First-principles data

We ran r2SCAN ΔSCF on an O atom (neighbours Ga at 1.82 Å (which has 4 O), Zn at 1.92 Å (4 O), Zn at 1.98 Å (3 O); 2.96 Å from the defect) at interstitial H (charge -1; as H on metal; nearest metals Zn at 1.6 Å, Zn at 1.7 Å, Ga at 2.7 Å, Zn at 3.1 Å and In at 3.1 Å) in a-InGaZnO4 at a low density of 5.24 g/cm³ (remark: not checked against measurements; a learned potential made the glass; usually not the lowest form at this charge; without the cell's charged background, about 0.2 eV higher per unit of positive charge) and found that its core-level O 1s binding-energy shift (relative to its element's mean in the defect-free film) is -0.27 eV.
When an ordered monolayer of the silanetriol C11H27NO3Si (O-H* + R-Si(OH)3 → O-Si(OH)2R* + H2O, R = 11-aminoundecyl) on α-cristobalite SiO2(101) with 4.9 Q³ silanols per nm² (4.9 molecules per nm², 2 per cell) is calculated with BEEF-vdW on rev-vdW-DF2 geometries (remark: this kind of calculation missed its lab check; such changes were mostly too negative; the silanes aren't cross-linked), the change in work function on coating (the step in the vacuum level, with no band bending) is -0.53 eV.